HSE06 gives the monoclinic FeIr2Ni8(110) surface (C2/m) (3.4 Å thick film) (remark: doubtful: it includes the strain energy of another functional's geometry) a surface energy of 2.14 J/m².
PBEsol predicts that the orthorhombic tin dioxide(100) surface (Pnma) (9.2 Å thick film) has a surface energy of 0.83 J/m².
HSE06 predicts that the tetragonal SrRh2Zn2(100) surface (I4/mmm) (6.4 Å thick film) (remark: doubtful: it includes the strain energy of another functional's geometry) has a surface energy of 1.17 J/m².
HSE06 predicts that the orthorhombic MgHg2SSe2(010) surface (Cmc21) (7.3 Å thick film) has a surface energy of 0.25 J/m².